Calculated properties

Calculations on MnP-type NiGe (+2% biaxial strain in (001), no Poisson relaxation) with DFT-PBEsol (remark: doubtful) yield an elastic strain energy of 11.23 meV atom⁻¹.

With DFT (LDA), we obtain for ordered Sn0.5Si2.5C (Pmm2) (remark: doubtful: it includes the strain energy of another functional's geometry) a formation energy from the elements of 0.45 eV/atom.

With DFT (LDA), we obtain for BiMnCsCl6 (P312) (remark: doubtful) a me* of 7.74 mₑ.

Calculations on ZrTi2W (P4/mmm) with EAM (force field) yield a bulk modulus K of 156 GPa.

With DFT-PBEsol, we obtain for ZrHfSi2O8 (Pm) (remark: doubtful) an orientationally averaged effective hole mass (harmonic average) of 3.025 mₑ.

With DFT-PBEsol, we obtain for Sn3SbO4F3 (R3) a cell volume per atom of 17.1 Å³/atom.

Calculations on UFeGa (P-62m) with DFT (LDA) yield a net spin moment of 0.00 μB per atom.

With WC, we obtain for SbCr2AlO6 (R3) a calculated VBM–CBM gap of 0.83 eV.